DFT results

LDA run on aluminum vanadate [I-4m2, No. 119], (100) face, film thickness 5.5 Å finished: E_vac − E_VBM = 7.69 eV
PET-OMat-S (machine-learned potential) run on copper(II) selenide [P4/nmm, No. 129], neutral selenium self-interstitial, 32-atom supercell, Se-rich conditions (remark: doubtful: it includes the strain energy of another functional's geometry) finished: energy of formation = 1.37 eV